Computed values

Task: estimate the transition-state theory with Eckart tunneling on PW6B95-D3(BJ)//ωB97X-D3(BJ) result for the gas-phase reaction Sn(CH₃)₃F + HF → Sn(CH₃)₂F₂ + CH₄ (remark: the same calculation in ωB97M-V missed its lab check on rates).
Answer: log10(k_∞/cm³ molecule⁻¹ s⁻¹) at 100 °C -23.1, log10(k_∞/cm³ molecule⁻¹ s⁻¹) at 200 °C -21.0, log10(k_∞/cm³ molecule⁻¹ s⁻¹) at 300 °C -19.6 and log10(k_∞/cm³ molecule⁻¹ s⁻¹) at 400 °C -18.6

Q: What does transition-state theory with Eckart tunneling on CCSD(T)//ωB97X-D3(BJ) give for SnHCl + SiH₄ → SnH₂ + SiH₃Cl (gas-phase ligand exchange) (remark: not checked against measurements; its basis overbinds saddles with such heavy atoms, so the barrier is probably too low)?
A: The log10(k_∞/cm³ molecule⁻¹ s⁻¹) at 100 °C is -23.4, the log10(k_∞/cm³ molecule⁻¹ s⁻¹) at 200 °C is -21.2, the log10(k_∞/cm³ molecule⁻¹ s⁻¹) at 300 °C is -19.7 and the log10(k_∞/cm³ molecule⁻¹ s⁻¹) at 400 °C is -18.6.

Task: estimate the transition-state theory with Eckart tunneling on ωB97M-V//ωB97X-D3(BJ) result for the gas-phase ligand exchange TaH3Cp2 + SiH3N(CH3)2 → TaH2(N(CH3)2)Cp2 + SiH4 (remark: not checked against measurements).
Answer: log10(k_∞/cm³ molecule⁻¹ s⁻¹) at 100 °C -35.7, log10(k_∞/cm³ molecule⁻¹ s⁻¹) at 200 °C -31.7, log10(k_∞/cm³ molecule⁻¹ s⁻¹) at 300 °C -29.0 and log10(k_∞/cm³ molecule⁻¹ s⁻¹) at 400 °C -27.1

Q: What does transition-state theory with Eckart tunneling on r²SCAN-D4//ωB97X-D3(BJ) give for the gas-phase reaction WO(CH₃O)₂F₂ + CH₃OH → WO(CH₃O)₃F + HF (remark: the same calculation in ωB97M-V missed its lab check on rates; overstated, as the saddle lies below the reactants)?
A: The log10(k_∞/cm³ molecule⁻¹ s⁻¹) at 100 °C is -13.8, the log10(k_∞/cm³ molecule⁻¹ s⁻¹) at 200 °C is -13.6, the log10(k_∞/cm³ molecule⁻¹ s⁻¹) at 300 °C is -13.8 and the log10(k_∞/cm³ molecule⁻¹ s⁻¹) at 400 °C is -13.9.

Q: What does transition-state theory with Eckart tunneling on PBE0-D3(BJ)//ωB97X-D3(BJ) give for the gas-phase reaction Ga(C₂H₅)₂I + HI → Ga(C₂H₅)I₂ + C₂H₆ (remark: the same calculation in ωB97M-V missed its lab check on rates)?
A: The log10(k_∞/cm³ molecule⁻¹ s⁻¹) at 100 °C is -15.6, the log10(k_∞/cm³ molecule⁻¹ s⁻¹) at 200 °C is -15.2, the log10(k_∞/cm³ molecule⁻¹ s⁻¹) at 300 °C is -14.9 and the log10(k_∞/cm³ molecule⁻¹ s⁻¹) at 400 °C is -14.6.

Q: What does transition-state theory with Eckart tunneling on r²SCAN-D4//ωB97X-D3(BJ) give for the abstraction reaction In(CH₃)₃ + O → In(CH₂)(CH₃)₂ + OH in the gas phase (remark: in ωB97M-V at 300 °C it's limited by collisions, so only an upper bound; overstated, as the saddle lies below the reactants; the pair may be trapped as a complex)?
A: The log10(k_∞/cm³ molecule⁻¹ s⁻¹) at 100 °C is -9.2, the log10(k_∞/cm³ molecule⁻¹ s⁻¹) at 200 °C is -9.2, the log10(k_∞/cm³ molecule⁻¹ s⁻¹) at 300 °C is -9.1 and the log10(k_∞/cm³ molecule⁻¹ s⁻¹) at 400 °C is -9.1.

Q: What does transition-state theory with Eckart tunneling on PW6B95-D3(BJ)//ωB97X-D3(BJ) give for the gas-phase abstraction Sc(N(CH3)2)3 + OH → Sc(CH3NCH2)(N(CH3)2)2 + H2O (remark: not checked against measurements; in ωB97M-V at 300 °C it's limited by collisions, so only an upper bound; overstated, as the saddle lies below the reactants; the pair may be trapped as a complex)?
A: The log10(k_∞/cm³ molecule⁻¹ s⁻¹) at 100 °C is -9.3, the log10(k_∞/cm³ molecule⁻¹ s⁻¹) at 200 °C is -9.2, the log10(k_∞/cm³ molecule⁻¹ s⁻¹) at 300 °C is -9.2 and the log10(k_∞/cm³ molecule⁻¹ s⁻¹) at 400 °C is -9.1.

Q: What does transition-state theory with Eckart tunneling on PW6B95-D3(BJ)//ωB97X-D3(BJ) give for the gas-phase reaction SiH₂I₂ + H₂O₂ → SiH₂IOOH + HI (remark: the same calculation in ωB97M-V missed its lab check on rates; part of the path wasn't followed, so the barrier may be higher)?
A: The log10(k_∞/cm³ molecule⁻¹ s⁻¹) at 100 °C is -22.5, the log10(k_∞/cm³ molecule⁻¹ s⁻¹) at 200 °C is -20.7, the log10(k_∞/cm³ molecule⁻¹ s⁻¹) at 300 °C is -19.5 and the log10(k_∞/cm³ molecule⁻¹ s⁻¹) at 400 °C is -18.6.